Calculations on TaRu3N4 [P-3m1] with PET-OMat-S (machine-learned potential) yield a minimum optical phonon frequency ω_min at the Γ point (imaginary modes negative) of -170.4 cm^-1.
Calculations on CuZn2AlS4 [I-42m] with DFT-PBEsol yield a me* of 0.18 m_e.